Calculated properties

Calculations on ThBr2Cl2 (space group C2/m, no. 12) with r2SCAN+D4 yield a calculated band gap of 3.98 eV.

With r2SCAN, we obtain for LiCaCu2Sb2 (space group P-3m1, no. 164) a density of 5.72 g/cm³, an energy above competing phases of 19 meV/atom, a cohesive energy of 3.31 eV/atom and a states at Fermi level of 0.36 per eV per atom.

Calculations on CeRh2B2C (space group I4/mmm, no. 139) with r2SCAN yield a density of 8.39 g/cm³, an energy above competing phases of -44 meV/atom, a cohesive energy of 6.50 eV/atom and a states at Fermi level of 0.34 per eV per atom.

Calculations on Cu4InSn (space group F-43m, no. 216) with r2SCAN yield a volume of 15.0 Å³ per atom.